Calculated properties

gaseous WH2Cl, name: chlorodihydridotungsten
functional: ωB97M-V//ωB97X-D3(BJ)
W 5d weight in the excess-electron MO of the relaxed anion: 82 %
H 1s weight in the excess-electron MO of the relaxed anion: 6 %
Cl 3p weight in the excess-electron MO of the relaxed anion: 5 %
RMS radius of the excess-electron orbital in the relaxed anion: 1.5 angstrom

gaseous WOBr3, name: tribromooxotungsten
functional: ωB97M-V//ωB97X-D3(BJ)
W 5d weight in the excess-electron MO of the relaxed anion: 67 %
Br 4p weight in the excess-electron MO of the relaxed anion: 25 %
RMS radius of the excess-electron orbital in the relaxed anion: 1.8 angstrom

gaseous WOCl4(C2H4), name: tetrachloro(ethylene)oxotungsten
functional: ωB97M-V//ωB97X-D3(BJ)
W 5d weight in the excess-electron MO of the relaxed anion: 68 %
Cl 3p weight in the excess-electron MO of the relaxed anion: 29 %
RMS radius of the excess-electron orbital in the relaxed anion: 1.7 angstrom

gaseous W(NtBu), name: (tert-butylimido)tungsten
functional: ωB97M-V//ωB97X-D3(BJ)
W 5d weight in the excess-electron MO of the relaxed anion: 49 %
N 2p weight in the excess-electron MO of the relaxed anion: 13 %
N 2s weight in the excess-electron MO of the relaxed anion: 4 %
weight of the relaxed anion's excess-electron orbital outside the span of the occupied free-atom shells: 27 %
RMS radius of the excess-electron orbital in the relaxed anion: 2.1 angstrom

gaseous WO2(OH), name: hydroxodioxotungsten
functional: ωB97M-V//ωB97X-D3(BJ)
W 5d weight in the excess-electron MO of the relaxed anion: 57 %
W 6s weight in the excess-electron MO of the relaxed anion: 39 %
RMS radius of the excess-electron orbital in the relaxed anion: 1.6 angstrom